Within DLPNO-CCSD(T)/CBS//B3LYP-D4 plus ωB97M-V/SMD solvation, the aqueous Si(SiH3)(OH)2-H + HF2⁻ reaction (Si-H cleavage, Si cluster model) (3 further explicit waters, etchant at 1 mol/L, associative path) (remark: this method missed its lab check) is found to have a ΔG‡(25 °C, largest rise from reactants or any earlier minimum) of 55.5 kJ/mol and a log10(k_Eyring/s⁻¹) per bond at 25 °C with 1 mol/L etchant of 3.1. Within r2SCAN+rVV10, the removal of one surface atom as Cu(g) on copper (111) surface, bare before adsorption, with 13.7 × 10¹⁴ S atoms/cm² adsorbed (0.66 nm² cell) (remark: not checked against measurements; a rebuilt layer, which a real surface needn't reach; an upper bound) is found to have an energy of removal at the most favourable site found, using surface ligands where any are needed of 4.38 eV. Within PBEsol on rescaled r2SCAN geometries, one additional O atom incorporated in an amorphous Al60Ti40 matrix (in one cell, at the highest saddle of the easiest endless path, with nearby atoms Al 1.83, Al 1.86, Ti 1.96, Ti 2.47 Å away, without zero-point energy) (remark: not checked against measurements; for H in metallic glasses such barriers are mostly above the measured ones; a learned potential made the glass) is found to have an activation energy for permeation per atom relative to triplet O2 gas of -3.17 eV and an activation energy for diffusion Qd of 1.60 eV. the Σ31 (7-32)[11-2] symmetric tilt grain boundary in bcc Nb was studied in DFT-r2SCAN (remark: this method missed its lab check), where its GB energy equals 1.042 J m⁻² and its excess volume per area, ΔV/A equals 0.17 angstrom. Within DFT-r2SCAN, fcc Ir Σ7 (321)[-111] symmetrical tilt boundary containing Ti (one solute atom per 0.83 nm²) (remark: not checked against measurements) is found to have a solute energy at the fracture surface, left in place after cleavage, relative to substitutional solution in bulk Ir (negative = segregates) of 0.22 eV. Substitutional In on the Si site at a perfect screw dislocation in cubic silicon (Fd-3m) (Burgers vector 1/2⟨110⟩, line along ⟨110⟩, core structure: glide set, reconstructed with a double period, one defect per 15.4 Å of line) was studied in DFT-r2SCAN, where its nearest-neighbour distance of In in the bulk, charge state -1 equals 2.51 angstrom and its net charge on the indium atom from Löwdin population analysis, for the bulk defect with total charge -1 equals -0.07 e. Within optB88-vdW//rev-vdW-DF2, the reaction Ta(CH3)3Cl2* + Si* → Ta(CH3)3Cl* + SiCl* on Si-terminated TaSi2(10-12) (remark: the same calculation in rev-vdW-DF2 missed its lab check; a lower path, on which other bonds change too, may exist) is found to have an activation energy relative to the separately adsorbed reactants of 1.44 eV. The O vacancy in β-gallium oxide (C2/m) (threefold (two tetrahedral Ga neighbors) O site, neutral, 1e20 defects/cm³, averaged over directions) was studied in HSE06 (partly with r2SCAN force constants) + T-matrix and Boltzmann transport (remark: the same calculation in r2SCAN missed its lab check; a lower structure may have been missed; this charge state may not be the stable one), where its 300 K lattice thermal conductivity with phonon MFPs boundary-limited to 20 nm equals 5.20 W/m-K, its 300 K lattice thermal conductivity with phonon MFPs boundary-limited to 100 nm equals 8.17 W/m-K and its 300 K lattice thermal conductivity with phonon MFPs boundary-limited to 1000 nm equals 12.2 W/m-K. the loss of Cl from Al(CH3CH(CH2)CH3)Cl* forming Al(CH3CH(CH2)CH3)* and Cl* over Al3Ta(110) (Al-terminated) was studied in rev-vdW-DF2 (remark: this method missed its lab check; no saddle was found on the path; the top lies below the separated reactants or products), where its barrier along the proposed path, relative to the adsorbed reactant equals 0.37 eV. Within r2SCAN ΔSCF on r2SCAN+rVV10 geometries, a surface O atom (bonded to Si, and to Ga of the adsorbate; 0.5 Å below the adsorbate-free surface's top heavy atom) beside reacted GaMe3 (split into C2H6Ga (on O) and CH3 (on Si)) on amorphous SiO2 with 4.1 Si-CH3 per nm² (coverage 0.69 per nm²) (remark: its lab check passed, but had no case like this; one small patch, and a learned potential made the glass; other products may be lower) is found to have an EB(O 1s) (adsorbate-free surface E_vac = 0, calibrated to one experimental line) of 535.96 eV, an O 1s BE shift from the substrate signal of -1.37 eV, an initial-state component of the O 1s binding energy shift with respect to the substrate line of -0.93 eV and an O 1s core-level shift from the substrate line (final-state part only) of -0.44 eV. Within HSE06 ΔSCF on r2SCAN geometries, a Ga atom (with a share of the trapped electrons; neighbours O at 1.87, 1.90 and 1.93 Å; nearest metal Zn at 2.62 Å; 1.82 Å from the defect) at an O vacancy (charge 0; the missing O was bonded to 1 Ga and 3 Zn; nearest metals Zn at 1.7 Å, Zn at 1.8 Å, Ga at 1.8 Å, Zn at 2.6 Å and In at 3.4 Å) in amorphous form of InGaZnO4 (remark: not checked against measurements; a learned potential made the glass) is found to have a Ga 2p BE shift vs. mean Ga BE of the defect-free film of -0.24 eV. An O atom (bonded to C, and to 2 Mo of the surface; one of 2 alike) of intact adsorbed Mo(CO)6 on adsorbate-free Mo(110) (coverage 0.89 per nm²) was studied in r2SCAN on r2SCAN+rVV10 geometries (remark: partly dissociated, with a bond stretched by over 18%), where its ground-state Bader charge of O equals -1.14 e, its Bader charge on core-ionised O, counting the hole's positive charge equals -0.76 e and its Bader electrons gained by the adsorbate upon core-hole creation (overestimates the charge transfer) equals 0.81. Within DFT-r2SCAN, a H–Si defect pair (H_{i}–Si_{Ga}) in CuAu-type In0.5Ga0.5As (In and Ga in alternate (001) planes (the real alloy is mostly random), charge 0, Cs symmetry, local vibrational mode: the 3rd highest of 5, a bend or wag of H across its bond to Si) is found to have a Δω_harm (H→D at the defect) of -233.4 cm^-1 and a harmonic frequency ratio r = ω(H)/ω(D) for deuterium substitution of the defect's hydrogen of 1.401. Within DFT-HSE06, polar orthorhombic (Pca21) ZrO2 with Sr on 3.12% of the cation sites and compensating vacancies on 1.56% of the O sites (stress-free, one quasi-random Zr31SrO63 cell) (remark: not checked against measurements) is found to have a K_VRH of 199 GPa and a Hill shear modulus, GH of 101 GPa. Within r2SCAN-D4//ωB97X-D3(BJ), the ionizing electron collision that splits a free TaH molecule to give H + Ta⁺ + 2e (remark: not checked against measurements; includes a large, rough spin-orbit shift; a ground state's spin is unsure; an atom's spin-orbit lowering may be too small) is found to have a reaction threshold energy from thermochemistry at 0 K of 9.87 eV. Within RPBE//r2SCAN+rVV10, the reaction Cl(g) → Cl(surface) on initially bare Ag(111), after adsorbing 3.5 Cl per nm² (0.86 nm² cell) (remark: r2SCAN+rVV10 missed its lab check) is found to have a coverage-averaged reaction energy, 0 → this coverage of -2.54 eV. Within r2SCAN-D4/SMD//B3LYP-D4, the aqueous reaction H2O2 + Ge(SiH3)2(OSiH3)2 → H2O + Ge(SiH3)(OSiH3)3 (undissociated molecules at 1 mol/L in pure water, no explicit solvent) (remark: checked against only a few measurements) is found to have a free energy of reaction ΔGr (T = 25 °C) of -447.4 kJ/mol. C40 niobium disilicide was studied in r2SCAN + Boltzmann transport with electron-phonon scattering (remark: this method missed its lab check on Hall coefficients for a constant mean free path), where its ordinary RH at 295 K (H ∥ a, low-field limit, negative if electron-like) equals -2.73 ×10⁻¹⁰ m³/C, its weak-field ordinary Hall constant at 295 K for a c-axis field (positive if hole-like) equals 3.78 ×10⁻¹⁰ m³/C, its low-field ordinary Hall constant at 295 K, averaged over field directions (positive if hole-like) equals -0.555 ×10⁻¹⁰ m³/C and its lattice-scattering-limited Hall mobility at 295 K based on averages over directions equals 1.8 cm² V⁻¹ s⁻¹. Within PBE0-D3(BJ)/SMD//B3LYP-D4, H3PO4-facilitated water attack on cluster-modeled SiO2 (Si(OH)3-OSiH3) with Si-O bond rupture in an aqueous medium (3 further explicit waters, etchant at 1 mol/L, associative path) (remark: this method missed its lab check) is found to have a G_rel of the product complex (25 °C, reference: infinitely separated reactants) of 13.7 kJ/mol. the aqueous cleavage of the Si-H bond of Si(SiH3)(PH2)(OH)-H (a cluster model of silicon with phosphorus) by OH⁻ (3 further explicit waters, etchant at 1 mol/L, associative path) was studied in ωB97M-V/C-PCM//B3LYP-D4 (remark: this method missed its lab check), where its G_rel of the product complex (25 °C, reference: infinitely separated reactants) equals -95.6 kJ/mol. N2_S defect in free-standing single-layer 2H-MoS2 was studied in r2SCAN+rVV10 + SOC (remark: the same atoms are lower as another defect; such values missed their lab check), where its trap level Et − Ev (+1/0) equals 0.07 eV, its trap depth Ec − Et (+1/0) equals 1.66 eV, its CTL (+1/0) w.r.t. vacuum equals -6.05 eV, its trap level Et − Ev (0/−1) equals 1.80 eV, its trap depth Ec − Et (0/−1) equals -0.07 eV and its CTL (0/-1) w.r.t. vacuum equals -4.32 eV. Within HISS, a vacancy on the O sublattice in monoclinic hafnium oxide (on the O site with 3 Hf neighbours at a mean 2.08 Å, net spin 0 μB at charge +2 and 1 μB at charge +1) (remark: this method missed its lab check) is found to have a trap level Et − Ev (+2/+1) of 4.25 eV and a trap depth Ec − Et (+2/+1) of 2.33 eV. Within scalar-relativistic MP2, a neutral As atom interacting with a neutral La atom in vacuum (lowest electronic state found, head-on collision, by centre-of-mass energy) (remark: not checked against measurements) is found to have a r_min at 1 eV of 1.952 angstrom, a r_min at 3 eV of 1.878 angstrom, a r_min at 10 eV of 1.716 angstrom, a r_min at 30 eV of 1.493 angstrom, a r_min at 100 eV of 1.196 angstrom and a r_min at 300 eV of 0.924 angstrom. Within ωB97M-V//ωB97X-D3(BJ), the gas-phase dissociative ionization e⁻ + TiCp(OMe) → Ti(OMe) + Cp⁺ + 2 e⁻ (remark: not checked against measurements; a ground state's spin is unsure) is found to have a reaction threshold energy from thermochemistry at 0 K of 12.89 eV.